Task: estimate the r²SCAN+rVV10 result for polar orthorhombic (Pca21) Hf0.5Zr0.5O2 with Zn on 3.12% of the cation sites and compensating vacancies on 1.56% of the O sites ((111) thin film under -2% biaxial strain, one quasirandom Zr16Hf15ZnO63 supercell).
Answer: mean polar displacement of the anions from their fluorite sites 0.282 Å

Task: estimate the r²SCAN+rVV10 result for polar orthorhombic (Pca21) Hf0.5Zr0.5O2 with Y on 6.25% of the cation sites and Ta on 6.25% of the cation sites ((001) film at -2% biaxial strain, one quasi-random Hf14Zr14Y2Ta2O64 cell).
Answer: mean polar displacement of the anions from their fluorite sites 0.300 Å